Simulation summary

* BaIrRhGa5 (C2/m): DFT-r2SCAN volume 20.2 Å³ per atom